Q: What does vdW-DF3-opt1 give for tetragonal NbMo4Cr(101) in P4/mmm, #123 (11.8 Å slab) (remark: doubtful: it includes the strain energy of another functional's geometry)?
A: The surface energy is 3.30 J/m2.

Task: estimate the DFT-r2SCAN result for trigonal MgCd3S3Se(11-20) in P3m1, #156 (6.2 Å slab).
Answer: surface energy 0.47 J/m2

Q: What does MS-B86bl give for the (110) surface of Sn3Se4 in C2/m (7.6 Å film) (remark: doubtful: it includes the strain energy of another functional's geometry)?
A: The surface energy is 0.20 J/m2.

Q: What does DFT-HSE06 give for monoclinic Fr2Na3Br5(010) in C2/m, #12 (7.0 Å slab)?
A: The surface energy is 0.19 J/m2.